formula	symmetry	theory	effective LO phonon energy ħω_LO [meV]
NaErS2	R-3m	r2SCAN	38